DFT results

| Crystal | Space group | Method | Result |
|---|---|---|---|
| MgLa2ZrO6 | No. 12 | PBEsol | computed Eg^dir 4.240 eV |
| BeZn3Te4 | No. 115 | DD-r2SCANH | computed E_gap 2.98 eV |